DFT results

oxidative addition Rh(acac)(cod)(g) + Si$_2$H$_6$(g) → Rh(SiH$_3$)$_2$(acac)(cod)(g), acac: acetylacetonate, cod: 1,5-cyclooctadiene / transition-state theory with Eckart tunneling on ωB97M-V//ωB97X-D3(BJ) (remark: this method missed its lab check on rates; may be far slower at low pressure) / log10(k$_∞$/cm³ molecule⁻¹ s⁻¹) at 100 °C -21.8 / log10(k$_∞$/cm³ molecule⁻¹ s⁻¹) at 200 °C -20.4 / log10(k$_∞$/cm³ molecule⁻¹ s⁻¹) at 300 °C -19.5 / log10(k$_∞$/cm³ molecule⁻¹ s⁻¹) at 400 °C -18.8
AlH(CH$_3$)$_2$ + Si$_2$H$_6$ → Al(SiH$_3$)(CH$_3$)$_2$ + SiH$_4$ (silylation, gas phase) / transition-state theory with Eckart tunneling on PBE0-D3(BJ)//ωB97X-D3(BJ) (remark: not checked against measurements) / log10(k$_∞$/cm³ molecule⁻¹ s⁻¹) at 100 °C -21.4 / log10(k$_∞$/cm³ molecule⁻¹ s⁻¹) at 200 °C -19.9 / log10(k$_∞$/cm³ molecule⁻¹ s⁻¹) at 300 °C -18.9 / log10(k$_∞$/cm³ molecule⁻¹ s⁻¹) at 400 °C -18.2
gas-phase reaction NH3 + Si(OCH3)(OSiH3)3 → Si(OH)(OSiH3)3 + CH3NH2, second reactant: a molecular model of a methoxy group; surface modeled: silica / transition-state theory with Eckart tunneling on PBE0-D3(BJ)//ωB97X-D3(BJ) (remark: not checked against measurements) / log10(k$_∞$/cm³ molecule⁻¹ s⁻¹) at 100 °C -54.3 / log10(k$_∞$/cm³ molecule⁻¹ s⁻¹) at 200 °C -45.7 / log10(k$_∞$/cm³ molecule⁻¹ s⁻¹) at 300 °C -40.1 / log10(k$_∞$/cm³ molecule⁻¹ s⁻¹) at 400 °C -36.1
gas-phase reaction HfCl4 + Si(CH3)(OSiH3)3 → Hf(CH3)Cl3 + SiCl(OSiH3)3, second reactant: a molecular model of a methyl; surface modeled: a low-k organosilicate / transition-state theory with Eckart tunneling on PW6B95-D3(BJ)//ωB97X-D3(BJ) (remark: not checked against measurements; another of the model's groups binds in the highest saddle, which may lie too low) / log10(k$_∞$/cm³ molecule⁻¹ s⁻¹) at 100 °C -33.4 / log10(k$_∞$/cm³ molecule⁻¹ s⁻¹) at 200 °C -29.8 / log10(k$_∞$/cm³ molecule⁻¹ s⁻¹) at 300 °C -27.3 / log10(k$_∞$/cm³ molecule⁻¹ s⁻¹) at 400 °C -25.6
protolytic cleavage of a ligand from TaF$_5$ by HN(CH$_3$)$_2$ yielding Ta(N(CH$_3$)$_2$)F$_4$ and HF in the gas phase / transition-state theory with Eckart tunneling on PBE0-D3(BJ)//ωB97X-D3(BJ) (remark: the same calculation in ωB97M-V missed its lab check on rates; the pair may be trapped as a complex) / log10(k$_∞$/cm³ molecule⁻¹ s⁻¹) at 100 °C -19.9 / log10(k$_∞$/cm³ molecule⁻¹ s⁻¹) at 200 °C -18.5 / log10(k$_∞$/cm³ molecule⁻¹ s⁻¹) at 300 °C -17.6 / log10(k$_∞$/cm³ molecule⁻¹ s⁻¹) at 400 °C -16.9
the gas-phase ligand exchange WO2Cl2 + AlH3 → WH(O)2Cl + AlH2Cl / transition-state theory with Eckart tunneling on PBE0-D3(BJ)//ωB97X-D3(BJ) (remark: not checked against measurements; in ωB97M-V at 300 °C it's limited by collisions, so only an upper bound; overstated, as the saddle lies below the reactants) / log10(k$_∞$/cm³ molecule⁻¹ s⁻¹) at 100 °C -9.4 / log10(k$_∞$/cm³ molecule⁻¹ s⁻¹) at 200 °C -9.3 / log10(k$_∞$/cm³ molecule⁻¹ s⁻¹) at 300 °C -9.3 / log10(k$_∞$/cm³ molecule⁻¹ s⁻¹) at 400 °C -9.3
gas-phase ligand exchange Pt(MeCp)(CH3)3 + Si2H6 → PtH(MeCp)(CH3)2 + CH3SiH2SiH3 / transition-state theory with Eckart tunneling on PBE0-D3(BJ)//ωB97X-D3(BJ) (remark: not checked against measurements; part of the path wasn't followed, so the barrier may be higher) / log10(k$_∞$/cm³ molecule⁻¹ s⁻¹) at 100 °C -32.3 / log10(k$_∞$/cm³ molecule⁻¹ s⁻¹) at 200 °C -28.7 / log10(k$_∞$/cm³ molecule⁻¹ s⁻¹) at 300 °C -26.3 / log10(k$_∞$/cm³ molecule⁻¹ s⁻¹) at 400 °C -24.6
the gas-phase abstraction MoI4 + SiH3 → MoI3 + SiH3I / transition-state theory with Eckart tunneling on r2SCAN-D4//ωB97X-D3(BJ) (remark: not checked against measurements; in ωB97M-V at 300 °C it's limited by collisions, so only an upper bound; overstated, as the saddle lies below the reactants) / log10(k$_∞$/cm³ molecule⁻¹ s⁻¹) at 100 °C -9.5 / log10(k$_∞$/cm³ molecule⁻¹ s⁻¹) at 200 °C -9.9 / log10(k$_∞$/cm³ molecule⁻¹ s⁻¹) at 300 °C -10.4 / log10(k$_∞$/cm³ molecule⁻¹ s⁻¹) at 400 °C -10.8
gas-phase silylation Rh(EtCp)(CO)2 + SiH4 → Rh(SiH3)(CO)2 + EtCpH, EtCpH: 1-ethylcyclopentadiene / transition-state theory with Eckart tunneling on PBE0-D3(BJ)//ωB97X-D3(BJ) (remark: not checked against measurements; part of the path wasn't followed, so the barrier may be higher) / log10(k$_∞$/cm³ molecule⁻¹ s⁻¹) at 100 °C -30.2 / log10(k$_∞$/cm³ molecule⁻¹ s⁻¹) at 200 °C -26.5 / log10(k$_∞$/cm³ molecule⁻¹ s⁻¹) at 300 °C -24.1 / log10(k$_∞$/cm³ molecule⁻¹ s⁻¹) at 400 °C -22.4
the gas-phase ligand exchange ZrCl4 + SiH2Cl2 → ZrHCl3 + SiHCl3 / transition-state theory with Eckart tunneling on ωB97M-V//ωB97X-D3(BJ) (remark: not checked against measurements; a lower saddle may exist) / log10(k$_∞$/cm³ molecule⁻¹ s⁻¹) at 100 °C -28.8 / log10(k$_∞$/cm³ molecule⁻¹ s⁻¹) at 200 °C -25.9 / log10(k$_∞$/cm³ molecule⁻¹ s⁻¹) at 300 °C -23.9 / log10(k$_∞$/cm³ molecule⁻¹ s⁻¹) at 400 °C -22.5
gas-phase addition reaction of MoOCl$_4$ with BCl$_3$ giving Mo(BCl$_2$O)Cl$_5$ / transition-state theory with Eckart tunneling on ωB97M-V//ωB97X-D3(BJ) (remark: not checked against measurements; may be far slower at low pressure) / log10(k$_∞$/cm³ molecule⁻¹ s⁻¹) at 100 °C -23.7 / log10(k$_∞$/cm³ molecule⁻¹ s⁻¹) at 200 °C -22.0 / log10(k$_∞$/cm³ molecule⁻¹ s⁻¹) at 300 °C -20.8 / log10(k$_∞$/cm³ molecule⁻¹ s⁻¹) at 400 °C -20.0
TaF$_4$ + HF abstraction channel of the gas-phase H + TaF$_5$ reaction / transition-state theory with Eckart tunneling on ωB97M-V//ωB97X-D3(BJ) (remark: not checked against measurements; strong spin-orbit coupling is left out) / log10(k$_∞$/cm³ molecule⁻¹ s⁻¹) at 100 °C -20.9 / log10(k$_∞$/cm³ molecule⁻¹ s⁻¹) at 200 °C -18.7 / log10(k$_∞$/cm³ molecule⁻¹ s⁻¹) at 300 °C -17.2 / log10(k$_∞$/cm³ molecule⁻¹ s⁻¹) at 400 °C -16.2
gas-phase reaction HfI4 + SiCl(OSiH3)3 → HfClI3 + SiI(OSiH3)3, second reactant: a molecular model of a chloride; surface modeled: silica / transition-state theory with Eckart tunneling on ωB97M-V//ωB97X-D3(BJ) (remark: not checked against measurements; another of the model's groups binds in the highest saddle, which may lie too low) / log10(k$_∞$/cm³ molecule⁻¹ s⁻¹) at 100 °C -26.1 / log10(k$_∞$/cm³ molecule⁻¹ s⁻¹) at 200 °C -24.2 / log10(k$_∞$/cm³ molecule⁻¹ s⁻¹) at 300 °C -23.0 / log10(k$_∞$/cm³ molecule⁻¹ s⁻¹) at 400 °C -22.0
ligand-exchange pathway from PtCl2(CO)2 + AlI3 to PtClI(CO)2 + AlClI2 in the gas phase / transition-state theory with Eckart tunneling on PBE0-D3(BJ)//ωB97X-D3(BJ) (remark: not checked against measurements; overstated, as the saddle lies below the reactants) / log10(k$_∞$/cm³ molecule⁻¹ s⁻¹) at 100 °C -9.8 / log10(k$_∞$/cm³ molecule⁻¹ s⁻¹) at 200 °C -9.8 / log10(k$_∞$/cm³ molecule⁻¹ s⁻¹) at 300 °C -10.1 / log10(k$_∞$/cm³ molecule⁻¹ s⁻¹) at 400 °C -10.8
gas-phase reaction NH3 + SiF(OSiH3)3 → HF + Si(NH2)(OSiH3)3, second reactant: a molecular model of a fluoride; surface modeled: silica / transition-state theory with Eckart tunneling on PW6B95-D3(BJ)//ωB97X-D3(BJ) (remark: not checked against measurements) / log10(k$_∞$/cm³ molecule⁻¹ s⁻¹) at 100 °C -27.5 / log10(k$_∞$/cm³ molecule⁻¹ s⁻¹) at 200 °C -24.6 / log10(k$_∞$/cm³ molecule⁻¹ s⁻¹) at 300 °C -22.7 / log10(k$_∞$/cm³ molecule⁻¹ s⁻¹) at 400 °C -21.4
the gas-phase reaction Si(CH3)3(OCH3) + cyclo[OSiH2OSiH2OSiH2OSiH2] → Si(CH3)3(OSiH2OSiH2OSiH2OSiH2OCH3), second reactant: a molecular model of a siloxane ring of four Si; surface modeled: silica / transition-state theory with Eckart tunneling on PBE0-D3(BJ)//ωB97X-D3(BJ) (remark: not checked against measurements) / log10(k$_∞$/cm³ molecule⁻¹ s⁻¹) at 100 °C -31.8 / log10(k$_∞$/cm³ molecule⁻¹ s⁻¹) at 200 °C -28.7 / log10(k$_∞$/cm³ molecule⁻¹ s⁻¹) at 300 °C -26.7 / log10(k$_∞$/cm³ molecule⁻¹ s⁻¹) at 400 °C -25.2
IrH(CO)$_4$ + Si$_2$H$_6$ → Ir(SiH$_3$)(CO)$_4$ + SiH$_4$ (silylation, gas phase) / transition-state theory with Eckart tunneling on PBE0-D3(BJ)//ωB97X-D3(BJ) (remark: not checked against measurements) / log10(k$_∞$/cm³ molecule⁻¹ s⁻¹) at 100 °C -44.0 / log10(k$_∞$/cm³ molecule⁻¹ s⁻¹) at 200 °C -37.6 / log10(k$_∞$/cm³ molecule⁻¹ s⁻¹) at 300 °C -33.4 / log10(k$_∞$/cm³ molecule⁻¹ s⁻¹) at 400 °C -30.4
the gas-phase reaction HfCl4 + Si(OH)(OSiH3)3 → Hf(OSi(OSiH3)3)Cl3 + HCl, second reactant: a molecular model of a lone silanol; surface modeled: silica / transition-state theory with Eckart tunneling on ωB97M-V//ωB97X-D3(BJ) (remark: not checked against measurements; another of the model's groups binds in the highest saddle, which may lie too low; overstated, as the saddle lies below the reactants) / log10(k$_∞$/cm³ molecule⁻¹ s⁻¹) at 100 °C -13.9 / log10(k$_∞$/cm³ molecule⁻¹ s⁻¹) at 200 °C -14.6 / log10(k$_∞$/cm³ molecule⁻¹ s⁻¹) at 300 °C -14.9 / log10(k$_∞$/cm³ molecule⁻¹ s⁻¹) at 400 °C -15.1
ligand-exchange pathway from RuCl4 + BH3 to RuHCl3 + BH2Cl in the gas phase / transition-state theory with Eckart tunneling on PW6B95-D3(BJ)//ωB97X-D3(BJ) (remark: not checked against measurements; in ωB97M-V at 300 °C it's limited by collisions, so only an upper bound; a ground state's spin is unsure; overstated, as the saddle lies below the reactants) / log10(k$_∞$/cm³ molecule⁻¹ s⁻¹) at 100 °C -9.2 / log10(k$_∞$/cm³ molecule⁻¹ s⁻¹) at 200 °C -9.2 / log10(k$_∞$/cm³ molecule⁻¹ s⁻¹) at 300 °C -9.1 / log10(k$_∞$/cm³ molecule⁻¹ s⁻¹) at 400 °C -9.1
protolytic cleavage of a ligand from WCl$_5$ by (CH$_3$)$_3$CNH$_2$ yielding W((CH$_3$)$_3$CNH)Cl$_4$ and HCl in the gas phase / transition-state theory with Eckart tunneling on r2SCAN-D4//ωB97X-D3(BJ) (remark: the same calculation in ωB97M-V missed its lab check on rates; strong spin-orbit coupling is left out) / log10(k$_∞$/cm³ molecule⁻¹ s⁻¹) at 100 °C -16.5 / log10(k$_∞$/cm³ molecule⁻¹ s⁻¹) at 200 °C -16.2 / log10(k$_∞$/cm³ molecule⁻¹ s⁻¹) at 300 °C -16.0 / log10(k$_∞$/cm³ molecule⁻¹ s⁻¹) at 400 °C -15.8
the gas-phase oxidative addition Pt(CH2CHCH2)2 + NH3 → PtH(CH2CHCH2)2(NH2) / transition-state theory with Eckart tunneling on r2SCAN-D4//ωB97X-D3(BJ) (remark: the same calculation in ωB97M-V missed its lab check on rates; may be far slower at low pressure) / log10(k$_∞$/cm³ molecule⁻¹ s⁻¹) at 100 °C -34.6 / log10(k$_∞$/cm³ molecule⁻¹ s⁻¹) at 200 °C -29.9 / log10(k$_∞$/cm³ molecule⁻¹ s⁻¹) at 300 °C -26.8 / log10(k$_∞$/cm³ molecule⁻¹ s⁻¹) at 400 °C -24.7
the gas-phase addition WOF4 + CH3OH → W(CH3O)(OH)F4 / transition-state theory with Eckart tunneling on ωB97M-V//ωB97X-D3(BJ) (ωB97X-V for some structures) (remark: not checked against measurements; may be far slower at low pressure) / log10(k$_∞$/cm³ molecule⁻¹ s⁻¹) at 100 °C -20.6 / log10(k$_∞$/cm³ molecule⁻¹ s⁻¹) at 200 °C -19.4 / log10(k$_∞$/cm³ molecule⁻¹ s⁻¹) at 300 °C -18.5 / log10(k$_∞$/cm³ molecule⁻¹ s⁻¹) at 400 °C -17.8
MoO$_2$Cl$_2$ + SiH$_2$Cl$_2$ → MoO$_2$(SiHCl$_2$)Cl + HCl (silylation, gas phase) / transition-state theory with Eckart tunneling on PBE0-D3(BJ)//ωB97X-D3(BJ) (remark: not checked against measurements) / log10(k$_∞$/cm³ molecule⁻¹ s⁻¹) at 100 °C -35.5 / log10(k$_∞$/cm³ molecule⁻¹ s⁻¹) at 200 °C -31.1 / log10(k$_∞$/cm³ molecule⁻¹ s⁻¹) at 300 °C -28.1 / log10(k$_∞$/cm³ molecule⁻¹ s⁻¹) at 400 °C -26.1
gas-phase abstraction Ir(EtCp)(cod) + OH → Ir(cyclo[C(CH2CH2)CHCHCHCH])(cod) + H2O, cod: 1,5-cyclooctadiene / transition-state theory with Eckart tunneling on PW6B95-D3(BJ)//ωB97X-D3(BJ) (remark: not checked against measurements; overstated, as the saddle lies below the reactants) / log10(k$_∞$/cm³ molecule⁻¹ s⁻¹) at 100 °C -10.9 / log10(k$_∞$/cm³ molecule⁻¹ s⁻¹) at 200 °C -11.4 / log10(k$_∞$/cm³ molecule⁻¹ s⁻¹) at 300 °C -11.8 / log10(k$_∞$/cm³ molecule⁻¹ s⁻¹) at 400 °C -12.0
gas-phase reaction Si(CH3)2(N(CH3)2)2 + B(OH)(OSiH3)2 → Si(CH3)2(N(CH3)2)(OB(OSiH3)2) + HN(CH3)2, second reactant: a molecular model of boron's hydroxyl; surface modeled: silica / transition-state theory with Eckart tunneling on PBE0-D3(BJ)//ωB97X-D3(BJ) (remark: not checked against measurements; part of the path wasn't followed, so the barrier may be higher) / log10(k$_∞$/cm³ molecule⁻¹ s⁻¹) at 100 °C -23.5 / log10(k$_∞$/cm³ molecule⁻¹ s⁻¹) at 200 °C -22.1 / log10(k$_∞$/cm³ molecule⁻¹ s⁻¹) at 300 °C -21.1 / log10(k$_∞$/cm³ molecule⁻¹ s⁻¹) at 400 °C -20.4
H$_2$O oxidative addition to [Ru(dmbd)(CO)$_2$] forming [RuH(dmbd)(OH)(CO)$_2$] in the gas phase, dmbd: 2,3-dimethylbutadiene / transition-state theory with Eckart tunneling on r2SCAN-D4//ωB97X-D3(BJ) (remark: the same calculation in ωB97M-V missed its lab check on rates; part of the path wasn't followed, so the barrier may be higher; may be far slower at low pressure) / log10(k$_∞$/cm³ molecule⁻¹ s⁻¹) at 100 °C -25.4 / log10(k$_∞$/cm³ molecule⁻¹ s⁻¹) at 200 °C -23.0 / log10(k$_∞$/cm³ molecule⁻¹ s⁻¹) at 300 °C -21.3 / log10(k$_∞$/cm³ molecule⁻¹ s⁻¹) at 400 °C -20.1
gas-phase protolysis MoH2Cp2 + HCOOH → MoH(HCOO)Cp2 + H2 / transition-state theory with Eckart tunneling on PBE0-D3(BJ)//ωB97X-D3(BJ) (remark: the same calculation in ωB97M-V missed its lab check on rates) / log10(k$_∞$/cm³ molecule⁻¹ s⁻¹) at 100 °C -33.8 / log10(k$_∞$/cm³ molecule⁻¹ s⁻¹) at 200 °C -29.6 / log10(k$_∞$/cm³ molecule⁻¹ s⁻¹) at 300 °C -26.8 / log10(k$_∞$/cm³ molecule⁻¹ s⁻¹) at 400 °C -24.8
gas-phase ligand exchange Pt(CH3)3Cp + AlH3 → PtH(CH3)3 + AlH2Cp / transition-state theory with Eckart tunneling on ωB97M-V//ωB97X-D3(BJ) (remark: not checked against measurements; one step's saddle wasn't found in DFT; the pair may be trapped as a complex) / log10(k$_∞$/cm³ molecule⁻¹ s⁻¹) at 100 °C -19.9 / log10(k$_∞$/cm³ molecule⁻¹ s⁻¹) at 200 °C -17.3 / log10(k$_∞$/cm³ molecule⁻¹ s⁻¹) at 300 °C -15.9 / log10(k$_∞$/cm³ molecule⁻¹ s⁻¹) at 400 °C -15.5
gas-phase reaction MoO2Br2 + SiCl(OSiH3)3 → MoO2BrCl + SiBr(OSiH3)3, second reactant: a molecular model of a chloride; surface modeled: silica / transition-state theory with Eckart tunneling on ωB97M-V//ωB97X-D3(BJ) (remark: not checked against measurements) / log10(k$_∞$/cm³ molecule⁻¹ s⁻¹) at 100 °C -33.6 / log10(k$_∞$/cm³ molecule⁻¹ s⁻¹) at 200 °C -30.2 / log10(k$_∞$/cm³ molecule⁻¹ s⁻¹) at 300 °C -28.0 / log10(k$_∞$/cm³ molecule⁻¹ s⁻¹) at 400 °C -26.3
the gas-phase ligand exchange Rh(acac)(cod) + BH3 → RhH(cod) + BH2OC(CH3)(CHC(CH3)(O)), acac: acetylacetonate, cod: 1,5-cyclooctadiene / transition-state theory with Eckart tunneling on ωB97M-V//ωB97X-D3(BJ) (remark: not checked against measurements; a lower saddle may exist; overstated, as the saddle lies below the reactants) / log10(k$_∞$/cm³ molecule⁻¹ s⁻¹) at 100 °C -13.8 / log10(k$_∞$/cm³ molecule⁻¹ s⁻¹) at 200 °C -13.7 / log10(k$_∞$/cm³ molecule⁻¹ s⁻¹) at 300 °C -13.7 / log10(k$_∞$/cm³ molecule⁻¹ s⁻¹) at 400 °C -13.6
gas-phase oxidative addition MoCp2 + H2 → MoH2Cp2 / transition-state theory with Eckart tunneling on ωB97M-V//ωB97X-D3(BJ) (remark: this method missed its lab check on rates; needs a change of spin, so may be far slower; may be far slower at low pressure; a path in another spin may be far faster) / decadic logarithm of the infinite-pressure rate coefficient in cm³ s⁻¹ molecule⁻¹ for the triplet route at 100 °C -23.1 / decadic logarithm of the infinite-pressure rate coefficient in cm³ s⁻¹ molecule⁻¹ for the triplet route at 200 °C -20.6 / decadic logarithm of the infinite-pressure rate coefficient in cm³ s⁻¹ molecule⁻¹ for the triplet route at 300 °C -18.9 / decadic logarithm of the infinite-pressure rate coefficient in cm³ s⁻¹ molecule⁻¹ for the triplet route at 400 °C -17.6
the gas-phase protolysis Si(CH3)4 + HCl → SiCl(CH3)3 + CH4 / transition-state theory with Eckart tunneling on r2SCAN-D4//ωB97X-D3(BJ) (remark: the same calculation in ωB97M-V missed its lab check on rates) / log10(k$_∞$/cm³ molecule⁻¹ s⁻¹) at 100 °C -32.1 / log10(k$_∞$/cm³ molecule⁻¹ s⁻¹) at 200 °C -28.0 / log10(k$_∞$/cm³ molecule⁻¹ s⁻¹) at 300 °C -25.3 / log10(k$_∞$/cm³ molecule⁻¹ s⁻¹) at 400 °C -23.4